## AuPS2 (Pm), sheet, 2 layers
rev-vdW-DF2 results
remark: doubtful
VBM depth below vacuum: 4.88 eV

## orthorhombic Ga₂AsSb (Pmn2₁, orthorhombic), (100) facet, 10.4-Å-thick slab
HSE06 results
VBM depth below vacuum: 5.10 eV

## SnGeTe2 (R3m), sheet, 1 layer
HSE06 results
remark: doubtful
VBM depth below vacuum: 5.00 eV

## trigonal MnCr₂O₈ (P-3, trigonal), isolated sheet, 1 layer thick
HISS results
VBM depth below vacuum: 10.59 eV